First-principles data

We ran r2SCAN+rVV10 on Sr11AlSb9 (#45) and found that its nearest neighbours (Al–Sb) is 2.78 Å, its nearest neighbours (Sb–Sb) is 2.86 Å and its nearest neighbours (Sr–Sb) is 3.17 Å.
We ran r2SCAN on Li3BaFeN3 (R-3) and found that its nearest neighbours (Fe–N) is 1.72 Å, its nearest neighbours (Li–N) is 2.04 Å and its nearest neighbours (Ba–N) is 2.73 Å.
When BaLaAuTe3 (#11) is calculated with r2SCAN+rVV10, the nearest neighbours (Au–Te) is 2.81 Å, the nearest neighbours (La–Te) is 3.14 Å and the nearest neighbours (Ba–Te) is 3.48 Å.
We ran r2SCAN on Ba2CuZn2P3 (#194) and found that its nearest neighbours (Cu–P) is 2.40 Å, its nearest neighbours (Zn–P) is 2.49 Å and its nearest neighbours (Ba–P) is 3.21 Å.